Calculated properties

When rhombohedral InGa2Al2Sb5 (space group R3m) (-1% biaxial strain parallel to (0001)) is calculated with DFT-PBE, the lattice constant a is 4.413 Å, the unit-cell parameter c is 54.93 Å, the density is 4.930 g/cm³, the avg. NN distance rNN is 2.703 Å, the shortest Al nearest-neighbour distance is 2.685 Å and the longest Al–X distance (X = first-shell neighbor) is 2.703 Å.
When orthorhombic NaSrCrO3 (space group Cmce) is calculated with PBE+U, the lattice constant a is 5.355 Å, the b lattice parameter is 11.32 Å and the unit-cell parameter c is 12.48 Å.
In the lab, BaSnF4 (P4/nmm) shows a = 4.344, c = 11.232 Å (tetragonal, powder, precipitated and leached in water, crystallites about 14 by 46 nm, X-ray diffraction) and a density of 5.15 g/cm³ (tetragonal, X-ray density). When tetragonal BaSnF4 (space group P4/nmm) is calculated with PBE+D3(BJ), the lattice constant a is 4.395 Å, the unit-cell parameter c is 10.88 Å, the density is 5.249 g/cm³, the avg. NN distance rNN is 2.343 Å, the shortest Sn nearest-neighbour distance is 2.091 Å and the longest Sn–X distance (X = first-shell neighbor) is 2.288 Å.
We ran rev-vdW-DF2 on monoclinic MgSnZn2O4 (space group Cm) and found that its lattice constant a is 4.933 Å, its b lattice parameter is 4.272 Å, its unit-cell parameter c is 9.772 Å, its density is 5.596 g/cm³, its avg. NN distance rNN is 2.027 Å and its ∠(a, c) of the conventional cell is 103.2 °.
When NbMoS3Se (space group P3m1) (at 3 GPa) is calculated with r2SCAN+D3(BJ), the lattice constant a is 3.253 Å, the unit-cell parameter c is 23.91 Å, the density is 5.519 g/cm³, the avg. NN distance rNN is 2.444 Å, the shortest S nearest-neighbour distance is 2.402 Å and the longest S–X distance (X = first-shell neighbor) is 2.449 Å.
When monoclinic Sn2GeSi3N8 (space group C2) (-1.6% biaxial strain parallel to (001)) is calculated with DFT-PBE, the lattice constant a is 9.566 Å, the b lattice parameter is 6.813 Å, the unit-cell parameter c is 6.810 Å, the density is 5.217 g/cm³, the avg. NN distance rNN is 1.793 Å and the shortest N nearest-neighbour distance is 1.737 Å.
When NiCu (space group P-6m2) is calculated with DFT-PBEsol (remark: doubtful), the lattice constant a is 2.474 Å, the unit-cell parameter c is 20.50 Å, the density is 9.336 g/cm³, the avg. NN distance rNN is 2.465 Å, the shortest Cu nearest-neighbour distance is 2.474 Å and the longest Cu–X distance (X = first-shell neighbor) is 2.542 Å.
We ran DFT-PBEsol on orthorhombic Pb2BiTaO6 (space group Amm2) (-3% biaxial strain parallel to (100)) and found that its lattice constant a is 8.228 Å, its b lattice parameter is 6.140 Å, its unit-cell parameter c is 6.321 Å, its density is 9.362 g/cm³, its avg. NN distance rNN is 2.058 Å and its shortest Ta nearest-neighbour distance is 1.861 Å.
We ran DFT-PBE on monoclinic ScAlSi2O7 (space group C2) and found that its lattice constant a is 6.345 Å, its b lattice parameter is 8.227 Å, its unit-cell parameter c is 4.634 Å, its density is 3.373 g/cm³, its avg. NN distance rNN is 1.706 Å and its ∠(a, c) of the conventional cell is 102.2 °.
When orthorhombic HfTiSi2O8 (space group Pmmm) (-4.5% biaxial strain parallel to (010)) is calculated with DFT-r2SCAN, the lattice constant a is 2.757 Å, the b lattice parameter is 6.417 Å, the unit-cell parameter c is 6.115 Å, the density is 6.301 g/cm³, the avg. NN distance rNN is 1.802 Å and the shortest Ti nearest-neighbour distance is 1.802 Å.
When trigonal Ge2SbGaTe5 (space group P3m1) (+1.6% biaxial strain parallel to (0001)) is calculated with rev-vdW-DF2, the lattice constant a is 4.262 Å, the unit-cell parameter c is 16.45 Å, the density is 6.255 g/cm³, the avg. NN distance rNN is 2.944 Å, the shortest Te nearest-neighbour distance is 2.806 Å and the longest Te–X distance (X = first-shell neighbor) is 3.203 Å.
When monoclinic SiGe (space group Cm) is calculated with DFT-PBEsol, the lattice constant a is 10.93 Å, the b lattice parameter is 3.919 Å, the unit-cell parameter c is 12.94 Å, the density is 3.621 g/cm³, the avg. NN distance rNN is 2.386 Å and the ∠(a, c) of the conventional cell is 90.51 °.
When Co2PtNiSi4 (space group Pm) (-1.2% uniaxial strain along [010]) is calculated with DFT-r2SCAN, the lattice constant a is 5.173 Å, the b lattice parameter is 3.296 Å, the unit-cell parameter c is 5.847 Å, the density is 8.061 g/cm³, the avg. NN distance rNN is 2.278 Å and the shortest Ni nearest-neighbour distance is 2.325 Å.
Experimentally, unstrained Sb (A7, R-3m) has a = 4.3, c = 11.24 Å (hexagonal axes). Experimentally, unstrained Sb (hexagonal, R-3m) has a density of 6.69 g/cm³ (293 K). When rhombohedral Sb (-0.5% [11-20] uniaxial strain) is calculated with DFT-PBEsol, the lattice constant a is 4.312 Å, the unit-cell parameter c is 11.04 Å, the density is 6.851 g/cm³, the avg. NN distance rNN is 2.917 Å, the shortest Sb nearest-neighbour distance is 2.917 Å and the longest Sb–X distance (X = first-shell neighbor) is 3.285 Å.
We ran DFT-r2SCAN on trigonal Ru3Ir (space group P-3m1) and found that its lattice constant a is 2.715 Å, its unit-cell parameter c is 17.22 Å, its density is 14.97 g/cm³, its avg. NN distance rNN is 2.642 Å, its shortest Ir nearest-neighbour distance is 2.675 Å and its longest Ir–X distance (X = first-shell neighbor) is 2.756 Å.
We ran DFT-PBEsol on monoclinic Cd3ZnSSe3 (space group Cm) (+3% biaxial strain parallel to (001)) and found that its lattice constant a is 15.98 Å, its b lattice parameter is 4.275 Å, its unit-cell parameter c is 7.111 Å, its density is 5.281 g/cm³, its avg. NN distance rNN is 2.529 Å and its shortest Zn nearest-neighbour distance is 2.465 Å.
When trigonal PtAu3Bi2Sn2 (space group P3m1) (at p = 0.5 GPa) is calculated with DFT-PBE, the lattice constant a is 4.453 Å, the unit-cell parameter c is 11.37 Å, the density is 12.26 g/cm³, the avg. NN distance rNN is 2.838 Å, the shortest Bi nearest-neighbour distance is 2.885 Å and the longest Bi–X distance (X = first-shell neighbor) is 3.011 Å.
In the lab, LaAlO3 (R-3c) shows a = 3.778 Å (perovskite, pseudocubic one-formula cell) and a density of 6.51 g/cm³ (pseudocubic perovskite, single crystal, 298 K). When rhombohedral LaAlO3 (space group R-3c) is calculated with DFT-PBE, the lattice constant a is 5.411 Å, the unit-cell parameter c is 13.19 Å, the density is 6.373 g/cm³, the avg. NN distance rNN is 2.036 Å, the shortest O nearest-neighbour distance is 1.922 Å and the longest O–X distance (X = first-shell neighbor) is 1.922 Å.
When orthorhombic Ca2OF2 (space group Cmmm) (at p = 1.5 GPa) is calculated with DFT-r2SCAN, the lattice constant a is 3.562 Å, the b lattice parameter is 13.05 Å, the unit-cell parameter c is 3.010 Å, the density is 3.184 g/cm³, the avg. NN distance rNN is 2.295 Å and the shortest Ca nearest-neighbour distance is 2.200 Å.
When Mg4SiGe (space group P4/mmm) is calculated with DFT-PBEsol, the lattice constant a is 4.489 Å, the unit-cell parameter c is 6.328 Å, the density is 2.578 g/cm³ and the avg. NN distance rNN is 2.744 Å.
When monoclinic Ti2N2O (space group Cc) is calculated with DFT-r2SCAN, the lattice constant a is 8.746 Å, the b lattice parameter is 5.141 Å, the unit-cell parameter c is 5.527 Å, the density is 4.431 g/cm³, the avg. NN distance rNN is 1.890 Å and the ∠(a, c) of the conventional cell is 122.5 °.
We ran rev-vdW-DF2 on orthorhombic Ga3AlB2N6 (space group Amm2) (at p = 1 GPa) and found that its lattice constant a is 6.426 Å, its b lattice parameter is 2.895 Å, its unit-cell parameter c is 15.76 Å, its density is 3.873 g/cm³, its avg. NN distance rNN is 1.636 Å and its shortest Al nearest-neighbour distance is 1.769 Å.
When orthorhombic Ag5AuIn2 (space group C222) (-0.8% [010] uniaxial strain) is calculated with DFT-PBEsol, the lattice constant a is 5.832 Å, the b lattice parameter is 8.307 Å, the unit-cell parameter c is 5.848 Å, the density is 11.32 g/cm³, the avg. NN distance rNN is 2.916 Å and the shortest Ag nearest-neighbour distance is 2.916 Å.
When trigonal Nb2W2Se5Te3 (space group P3m1) (-0.5% biaxial strain parallel to (0001)) is calculated with rev-vdW-DF2, the lattice constant a is 3.444 Å, the unit-cell parameter c is 26.64 Å, the density is 8.077 g/cm³, the avg. NN distance rNN is 2.623 Å, the shortest W nearest-neighbour distance is 2.560 Å and the longest W–X distance (X = first-shell neighbor) is 2.735 Å.